Calculated properties

| crystal | case | functional | remark | initial-state contribution to the O 1s binding energy shift from the average over O atoms in the defect-free film [eV] | initial-state chemical shift of the O 1s XPS binding energy from the same atom's defect-free value [eV] |
|---|---|---|---|---|---|
| underdense amorphous InGaZnO4 of density 4.75 g/cm³ | O atom (bonded to 2 Ga and 1 Zn; 3.61 Å from the defect) at an O vacancy holding one H (charge -1; as H on metal; the missing O was bonded to 2 In and 1 Zn; nearest metals In at 2.1 Å, In at 2.1 Å, Zn at 2.2 Å, Zn at 2.7 Å and Zn at 3.6 Å) | r2SCAN meta-GGA | not checked against measurements; a learned potential made the glass; metals trap two of the electrons, and in HSE06 such forms are almost never as stable as charge +1; without the cell's charged background, about 0.2 eV higher per unit of positive charge; with the core hole its sign may differ | -0.18 | 0.10 |